At the HSE06 level, Y2Sc2CSn2(001) surface (space group No. 139) (15.5 Å slab) (remark: doubtful: the run may have ended in a false, metastable or unconverged electronic or spin state) shows a CBM depth below vacuum of 3.01 eV.

According to HSE06, CsKPdH2(110) surface (space group No. 107) (12.0 Å slab) has a CBM depth below vacuum of 1.33 eV.

At the PBEsol level, LiLa2O3H(010) surface (space group No. 71) (9.3 Å slab) shows a CBM depth below vacuum of 1.80 eV.

According to TM, a (11-20) film of Ga4AlN2P3 (about 7 Å thick (on the ordered crystal's own axes)) has a CBM depth below vacuum of 4.20 eV.

According to vdW-DF2, the (110) surface of Zr2N2O (space group C2/m) (11.7 Å film) has a CBM depth below vacuum of 3.62 eV.

According to r2SCAN, Cd3SSeTe(10-10) surface (space group No. 186) (7.5 Å slab) has a CBM depth below vacuum of 4.10 eV.

According to LDA, a 2D slab of InSb3S6 (space group No. 36) (1L) has a CBM depth below vacuum of 4.38 eV.

At the r2SCAN+D4 level, AgBi2S3F(010) surface (space group No. 11) (3.9 Å slab) shows a CBM depth below vacuum of 3.67 eV.